Simulation summary

* amorphous TiSi2O6, one Xe atom, at one cell's bottleneck, in a ring of 2 Ti, 4 Si and 6 O atoms, centred 1.86 Å from the nearest atom of the undisturbed glass, closest contact Xe to O 2.79 Å, at the transition state: r2SCAN+rVV10 (remark: a learned potential made the glass) xenon partial charge from Bader analysis 0.06 e, maximum atomic displacement of the glass 1.01 Å, glass-network distortion energy ΔE_dist 1.23 eV